Calculated properties

At the DFT-r2SCAN level, a (0001) slab of Ni1 Pr1 Sb1 in P6_3/mmc (treated as non-magnetic) shows an E_vac − EF of 1.77 eV.